Simulation summary

When Al3Hf in I4/mmm (D0_22 structure, 0.2 at.% excess Hf) is calculated with r2SCAN + transition-state theory with r2SCAN vibrations (remark: this method missed its lab check on diffusion in compounds; a lower path may exist), the Ea of Hf net-transport diffusivity (not tracer) at 300 °C, ⊥ c is 2.61 eV, the common logarithm of the basal-plane net-transport diffusivity (not the tracer value) of hafnium in cm²/s at 100 °C is -39.6, the common logarithm of the basal-plane net-transport diffusivity (not the tracer value) of hafnium in cm²/s at 300 °C is -27.3, the common logarithm of the basal-plane net-transport diffusivity (not the tracer value) of hafnium in cm²/s at 400 °C is -23.9, the D0 of Hf for net transport (not tracer), ⟂ c is 4e-05 cm²/s and the activation volume for net-transport (non-tracer) diffusion of Hf in the basal plane is 0.34 atomic volumes.